First-principles data

trigonal Al6 C6 Ca2 Mg1 (P3̄1m); r²SCAN; m_h* (harmonic average over directions): 0.503 mₑ; ω_max(Γ) of the simulation cell: 709.6 cm-1; E_mix (ref. MgAl₂C₂ and CaAl₂C₂, both P3̄m1): 16.96 meV atom⁻¹
LaCu2BiO2Se2 (P4mm); HSE06; calculated E_g (direct): 1.071 eV